Computed values

LAK on r2SCAN geometries predicts that the O atom (of those within 4 Å) whose 1s level changes most at an O vacancy holding one H (charge +1) in amorphous indium gallium zinc oxide with an atomic ratio of In:Ga:Zn = 2:1:2 (remark: such values missed their lab check; a learned potential made the glass; some sites include a lasting rearrangement of the glass) has an absolute value of C_Q(¹⁷O), averaged over 21 sites of 3.21 MHz, a lower end of the range of ¹⁷O C_Q magnitudes across 21 sites of 1.47 MHz, a 21-site maximum of the magnitude of C_Q = eQV_zz/h for O-17 of 5.45 MHz and a ¹⁷O NQCC (C_Q) magnitude scatter (1σ, N = 21 sites) of 1.13 MHz.
LAK on r2SCAN geometries gives a hydroxyl's O at interstitial H (charge -1; with two electrons trapped on metals) in amorphous In-Ga-Zn oxide (In:Ga:Zn = 1:3:2) (remark: such values missed their lab check; a learned potential made the glass; some sites may ionize in a larger cell; some sites include a lasting rearrangement of the glass; most sites are probably less stable than at charge +1) an absolute value of C_Q(¹⁷O), averaged over 33 sites of 6.06 MHz, a lower end of the range of ¹⁷O C_Q magnitudes across 33 sites of 2.46 MHz, a 33-site maximum of the magnitude of C_Q = eQV_zz/h for O-17 of 7.47 MHz, a ¹⁷O NQCC (C_Q) magnitude scatter (1σ, N = 33 sites) of 1.11 MHz, a mean absolute nuclear quadrupole coupling constant C_Q of oxygen-17 across the 8 sites bonded to 1 gallium and 1 zinc neighbours of 6.60 MHz and a ¹⁷O quadrupole coupling constant magnitude C_Q averaged over the 7 sites where the ¹⁷O bonds to 1 In, 1 Ga and 1 Zn of 5.75 MHz.